1. N-terminated rock-salt TaN(111) / C11b MoSi2(110) junction, lower crystal first, 7:3 ratio of surface cells, max. strain 2.6%, 19° between close-packed directions of adjacent crystals: DFT (r2SCAN) (remark: an idealized interface) interlayer spacing (between the lower TaN and the upper MoSi2) 1.93 Å, closest contact between nitrogen in the TaN below and silicon in the MoSi2 above 1.83 angstrom, closest contact between nitrogen in the TaN below and molybdenum in the MoSi2 above 2.21 angstrom, closest contact between tantalum in the TaN below and silicon in the MoSi2 above 2.86 angstrom, closest contact between tantalum in the TaN below and molybdenum in the MoSi2 above 2.86 angstrom
2. dissociation of adsorbed C2H2 into 2 adsorbed CH on Rh(111) with 3.0 preadsorbed CHC per nm², surface cell area 1.01 nm²: RPBE//rev-vdW-DF2 activation energy from the adsorbed reactant 0.90 eV, reverse barrier height, Eb,rev, from products at infinite separation on the surface 1.50 eV